First-principles data

PBE0-D3(BJ) run on gas-phase reaction S(NMe2)2 → S(NMe2) + NMe2 finished: R(S-N_LG) in the reactant, LG = leaving group = 1.671 angstrom, Σ(Wiberg-Mayer bond orders) to the leaving ligand = 0.96, relaxed force constant of the breaking bond = 341 N/m, q_Bader(LG), reactant (LG = leaving group) = -0.46 e, bond snapping energy (electronic, unrelaxed fragments) = 216 kJ/mol